Simulation summary

Compound, System, Method, Remark, Result
"Ru(EtCp)2 adsorbed on hydroxylated monoclinic HfO2(-111), with 2.3 terminal OH and 2.3 bridging OH per nm²", "coverage 0.76 per nm², intact", ωB97M-V//r²SCAN+rVV10, not checked against measurements, adsorption energy E_ads (negative = exothermic) -1.21 eV
MoOBr adsorbate on Mo(321), -, optB88-vdW//rev-vdW-DF2, "the same calculation in rev-vdW-DF2 missed its lab check; some starts fell apart, so it may be short-lived", "E_ads (negative if bound) -6.94 eV; reaction energy to form it from solid molybdenum and gaseous HBr, H2O and H2 -3.83 eV"